First-principles data

Hg0.114Mg0.886Te (F-43m), random alloy / r²SCAN+rVV10 / E_f: -0.93 eV atom⁻¹